According to GGA-PBEsol, hexagonal Ti6InSn in P-6m2, hexagonal has a computed band gap of 0.00 eV.

According to HSE06+D3(BJ), trigonal Hg3STe2 in P3m1, trigonal has a computed band gap of 0.00 eV.